| Compound | Space group | Case | Method | Remark | Magnetic moment [μB per atom] |
|---|---|---|---|---|---|
| Ni2CrAl3O8 | R-3m | - | DFT-r2SCAN | - | 0.50 |
| FeTaNbO6 | Cm | magnetic configuration: parallel | DFT-r2SCAN | - | 0.44 |
| FeRhPt | I4mm | - | WC | not the ground state | 0.97 |
| Ba3Fe2CuO8 | Pmmm | keeping the Sr3Fe2CuO8 lattice | DFT-PBEsol | - | 0.52 |
| V3NiS6 | R-3 | - | DFT-r2SCAN | - | 0.68 |
| TaFe4Hg | F-43m | keeping the TaFe4Zn lattice | DFT-r2SCAN | - | 1.23 |
| TaMnSe5 | P21/m | - | HSE12s | not the ground state | 0.54 |
| FePt4Ni2Pd | Pm | keeping the FeCo4Ni2Pd lattice | DFT-PBEsol | - | 0.55 |
| Co3Pd2Fe3 | P3m1 | - | r2SCAN+rVV10 | - | 1.86 |
| FeMnCo2Pd8 | P-31m | - | HISS | - | 1.10 |
| HfVSeTe3 | Pm | on the lattice of HfNbSeTe3 | rVV10 | - | 0.22 |
| Ta3VMn4Co8 | Pm-3m | +1% (111) biaxial strain | DFT-r2SCAN | - | 1.50 |
| uranium diantimonide | P4/nmm | - | MS1 | - | 0.00 |
| Sm2O2Se | P-3m1 | - | HSEsol | - | 2.00 |
| Pt5NiPd4 | P4/mmm | keeping the Pt5NiCu4 lattice | TASK | - | 0.27 |
| C32H22CuN8O4S4 | P1 | at 2 GPa | B1WC | - | 0.01 |
| Co6Ni2SiGe3 | P3m1 | - | DFT (LDA) | - | 0.00 |
| V2TiMoS8 | Pmm2 | - | r2SCAN+D3(BJ) | - | 0.14 |
| hexagonal Mn3Sn | - | - | AM05 | - | 2.45 |
| FeIr3 | P63/mmc | - | DFT-r2SCAN | not the ground state | 0.84 |
| CoPt4Fe3 | I4/mmm | - | rev-vdW-DF2 | not the ground state; doubtful: the run may have ended in a false, metastable or unconverged electronic or spin state | 0.81 |
| MnNi5Cu2 | I4/mmm | pressure: 8 GPa | DFT-r2SCAN | - | 0.78 |
| γ-MnS | P63mc | spins parallel | BLYP | - | 2.48 |
| MnCoNbSi2 | I-4m2 | - | DFT-r2SCAN | not the ground state | 0.93 |